Sc$_{2}$O$_{2}$S (scandium oxysulfide) [P6$_{3}$/mmc]; r2SCAN+rVV10; bulk modulus: 154 GPa
Ti$_{3}$SnN [Cmcm]; r²SCAN; bulk modulus: 147 GPa
Mn$_{2}$Pt$_{5}$Ga [Cmmm]; r²SCAN; bulk modulus: 208 GPa
MgSbF$_{5}$ [P2$_{1}$/c]; r²SCAN; bulk modulus: 48 GPa